formula	space group	method	remark	energy of mixing from BN and InN in the F-43m structure [meV/atom]
BInN2	P-4m2	RPA@r²SCAN	doubtful: the cell and its end members may not have kept one structure	649.3